First-principles data

| Formula | System | Theory | Remark | Adsorption-induced change in the spin magnetic moment of the ferromagnetic slab [μB per molecule] |
|---|---|---|---|---|
| bare Ni(111) substrate | ordered monolayer of the alkyne C10H18 (R-C≡CH → RCC* + ½ H2, R = octyl), 1-molecule cell, 4.81 molecules/nm² | rev-vdW-DF2 | not checked against measurements; uncertain by about 0.2 μB | -1.4 |